First-principles data

According to r2SCAN, Ga₂Cu₃Li [P3̄m1] has a density of 7.34 g/cm³, a cohesive energy of 3.32 eV/atom and a states at Fermi level of 0.204 per eV per atom.
At the r2SCAN level, Al₂YC₂ [P3̄m1] shows a density of 4.33 g/cm³, an energy above competing phases of 38 meV/atom, a cohesive energy of 5.73 eV/atom and a states at Fermi level of 0.19 per eV per atom.
At the r2SCAN+rVV10 level, NbLi₂NaSe₄ [I4̄2m] shows a density of 4.42 g/cm³, an energy above competing phases of 24 meV/atom and a cohesive energy of 3.90 eV/atom.
According to r2SCAN, CsLuS2 [P63/mmc] has a density of 5.56 g/cm³ and a cohesive energy of 4.82 eV/atom.
According to r2SCAN+rVV10, Zn(NO₃)₂ (zinc dinitrate) [R3] has a density of 3.16 g/cm³, an energy above competing phases of 6 meV/atom and a cohesive energy of 3.79 eV/atom.
At the r2SCAN level, Tl₆TeO₁₂ [R3̄] shows a density of 9.91 g/cm³, an energy above competing phases of -26 meV/atom and a cohesive energy of 3.46 eV/atom.
At the r2SCAN level, TaTlO₃ [Fd3̄m] shows a density of 9.50 g/cm³, an energy above competing phases of -56 meV/atom and a cohesive energy of 6.19 eV/atom.
At the r2SCAN level, Pt3Al5Si [C2/c] shows a density of 8.20 g/cm³, an energy above competing phases of 10 meV/atom, a cohesive energy of 5.32 eV/atom and a states at Fermi level of 0.36 per eV per atom.
According to r2SCAN+rVV10, Mo₂PbTl₂O₈ [R3̄m] has a density of 7.01 g/cm³, an energy above competing phases of 27 meV/atom and a cohesive energy of 5.08 eV/atom.
At the r2SCAN+rVV10 level, SnMgLi₂Te₄ [Pmn2₁] shows a density of 4.28 g/cm³ and a cohesive energy of 3.08 eV/atom.
According to r2SCAN+D4, NbZnOCl₄ [Cm] has a density of 3.40 g/cm³.
At the r2SCAN level, Cu₂Hf [P6/mmm] shows a density of 11.44 g/cm³, a cohesive energy of 4.86 eV/atom and a states at Fermi level of 0.41 per eV per atom.
At the r2SCAN level, GaZnNaN₂ [P3m1] shows a density of 5.03 g/cm³, an energy above competing phases of 24 meV/atom and a cohesive energy of 3.30 eV/atom.
According to r2SCAN+rVV10, Tl2WO4 [P-3m1] has a density of 8.11 g/cm³, an energy above competing phases of 13 meV/atom and a cohesive energy of 5.25 eV/atom. Experimentally, Tl2WO4 (hexagonal) has a density of 7.854 g/cm³.
According to r2SCAN, Li2CuP [P63/mmc] has a density of 3.36 g/cm³, an energy above competing phases of -55 meV/atom and a states at Fermi level of 0.08 per eV per atom.
According to r2SCAN+rVV10, TiPd₂Te₂ [I4̄2d] has a density of 7.43 g/cm³ and a cohesive energy of 4.37 eV/atom.